First-principles data

Mo1 Se4 W1 [No. 187] by HSE06 => HSE06 hole complexity factor 1.1, valence-band DOS effective mass md* from HSE06 0.75 m₀, hole mass mh along the lowest-mass direction with the HSE06 hybrid functional 0.59 m₀, largest eigenvalue of the HSE06 hole effective mass tensor 1.31 m₀, smallest HSE06 direct gap between the top two valence bands near the band edge 0.40 eV, assured HSE06 complexity factor for holes 1.1
Ca3AsN [Pnma], carriers: both by HSE06 => HSE06 hole complexity factor 1, assured HSE06 complexity factor for holes 1, smallest HSE06 direct gap between the top two valence bands near the band edge 0.01 eV, larger of the average electron and hole effective masses in HSE06 0.47 m₀